Simulation summary

* tetragonal Mo2Ta3 (space group I4/mmm): r2SCAN lattice constant a 3.229 Å, lattice constant c 16.21 Å, density 14.44 g/cm³, mean distance to the nearest neighbour 2.766 Å, shortest distance between two atoms 2.758 Å
* rock-salt NbC (space group Fm-3m), W substituting for Nb, 1 in 16: r2SCAN lattice constant a 4.473 Å, mean distance from the doped site to its 6 nearest neighbours 2.213 Å, change in volume per atom -0.591 %
* tetragonal NiPdPt2Co2 (space group P4mm), Ru substituting for Co (Ru_{Co}) (next to 4 Co and 8 Pt), 25% Ru substitution: PBEsol lattice constant a 2.660 Å, lattice constant c 11.02 Å, mean distance from the doped site to its 12 nearest neighbours 2.664 Å, change in volume per atom 1.522 %
* Ti3As (space group I-4), Ge substituting for As, 12.5% Ge: r2SCAN lattice constant a 10.16 Å, lattice constant c 5.077 Å, mean distance from the doped site to its 9 nearest neighbours 2.646 Å, change in volume per atom 0.210 %
* Al (space group Fm-3m): r2SCAN lattice constant a 3.989 Å, density 2.823 g/cm³, mean distance to the nearest neighbour 2.821 Å, shortest distance between two atoms 2.821 Å; vs measured: a = 4.05 Å (298 K, 99.996% purity), density 2.7 g/cm³ (fcc)
* orthorhombic ordered Ga0.125Al0.875N (space group Amm2): r2SCAN lattice constant a 3.295 Å, lattice constant b 8.412 Å, lattice constant c 11.41 Å
* tetragonal PdCoZr4 (space group P4/mcc): r2SCAN lattice constant a 6.492 Å, lattice constant c 5.471 Å
* tetragonal NiRh2ScB (space group P4/mmm): r2SCAN lattice constant a 4.099 Å, lattice constant c 3.857 Å
* orthorhombic BiCu6SbTe8 (space group Amm2): PBEsol (remark: doubtful: the k-mesh, or the interpolation on it, may be too coarse) lattice constant a 8.524 Å, lattice constant b 8.573 Å
* Ga3AlP3As (space group Pmm2), Te substituting for P (site 3 of 6), 1 in 12: r2SCAN lattice constant a 3.922 Å, lattice constant b 3.937 Å, lattice constant c 22.16 Å, mean distance from the doped site to its 4 nearest neighbours 2.694 Å, change in volume per atom 2.307 %
* monoclinic PdIr2Y4 (space group C2/m): r2SCAN lattice constant a 8.370 Å, lattice constant b 4.833 Å, lattice constant c 8.373 Å, density 8.805 g/cm³, mean distance to the nearest neighbour 2.935 Å, mean distance from Ir to its 8 nearest neighbours 2.960 Å
* hexagonal In2Pt3 (space group P6_3/mmc), Hg substituting for In (Hg_{In}) (site 2 of 3), site fraction 1/16: r2SCAN lattice constant a 5.607 Å, lattice constant c 13.88 Å, mean distance from the doped site to its 6 nearest neighbours 2.788 Å, change in volume per atom 0.162 %
* monoclinic ordered GaSe0.5S0.5 (space group Pm): r2SCAN+D3(BJ) lattice constant a 6.344 Å, lattice constant b 3.669 Å, lattice constant c 8.221 Å, density 4.512 g/cm³, mean distance to the nearest neighbour 2.361 Å, β of the conventional cell 105.5 °
* VO2(R), Se substituting for O (Se_{O}), 12.5% Se substitution: r2SCAN lattice constant a 4.992 Å, lattice constant c 2.902 Å, mean distance from the doped site to its 3 nearest neighbours 2.429 Å, change in volume per atom 21.54 %
* hexagonal Ru3Mo2W (space group P-6m2): r2SCAN lattice constant a 2.757 Å, lattice constant c 13.30 Å, density 12.88 g/cm³, mean distance to the nearest neighbour 2.724 Å, shortest distance between two atoms 2.720 Å
* tetragonal Ni2Co2Fe3Mn3 (space group P4mm), Cu substituting for Ni (Cu_{Ni}) (site 1 of 2), 25% Cu substitution: PBEsol (remark: doubtful) lattice constant a 2.438 Å, lattice constant c 17.64 Å, mean distance from the doped site to its 12 nearest neighbours 2.495 Å, change in volume per atom 1.017 %